Computed values

Si(111), with one OH on each top Si atom, band of the antisymmetric Mo-O stretch of O bonded to Mo (mixed with the bend of OH bonded to Si; one mode per cell) at the reacting site after the step O-H* + MoO2Cl2 → O-MoO2Cl* + HCl, 1.2 nm² cell
functional: rev-vdW-DF2
remark: not checked against measurements; an idealized termination; the product may have lower forms
infrared intensity (per cell, field normal to the surface): 1.7 km/mol

non-crystalline In–Ga–Zn oxide with [In]:[Ga]:[Zn] = 1:2:1, Zn atom (bonded to 4 O; 3.85 Å from the defect) at an O vacancy holding one H (charge -1; as H on metal; the missing O was bonded to 1 In, 1 Ga and 1 Zn; nearest metals Ga at 1.8 Å, Zn at 2.1 Å, In at 2.6 Å, Zn at 3.0 Å and Ga at 3.2 Å)
functional: HSE06 on r2SCAN geometries
remark: such values missed their lab check; a learned potential made the glass; it may ionize in a larger cell; metals trap two of the electrons, and in HSE06 such forms are almost never as stable as charge +1
quadrupole coupling C_Q of ⁶⁷Zn: 25.6 MHz

bare (11̄02) surface of α-Al₂O₃, etch step *Al + *OH + HF(g) → *Al-F + H2O(g) (HF turning OH into H2O; once the site has reacted with 1 HF), in-plane cell area of 1.22 nm²
functional: r2SCAN+rVV10
highest occupied level of the slab (after the step, with any gaseous product gone, relative to vacuum): -7.47 eV
lowest unoccupied level of the slab (after the step, with any gaseous product gone, relative to vacuum): -3.49 eV
change in the cell's outward dipole (after the step, with any gaseous product gone, from the surface before the step): -0.51 e Å

formation of [RhH(acac)Br] from [Rh(acac)] and HBr by gas-phase oxidative addition, acac: acetylacetonate
functional: ωB97X-D3(BJ)
remark: a ground state's spin is unsure
reaction entropy at 298 K and 1 bar: -155.9 J/(mol K)
zero-point contribution to the reaction enthalpy: 11.1 kJ/mol